Calculated properties

TiCo3, (111) thin film, about 8 Å thick, with platinum in place of the outermost cobalt
functional: PBEsol
magnetic moment per atom: 0.39 Bohr magnetons per atom

GaAl2P3 (010) surface [Cc], 11.7 Å slab
functional: optB88-vdW
remark: doubtful: it includes the strain energy of another functional's geometry
surface formation energy: 1.05 J/m²